half-Heusler TaFeSb in F-43m by WC -> electron band mass 0.34 m_e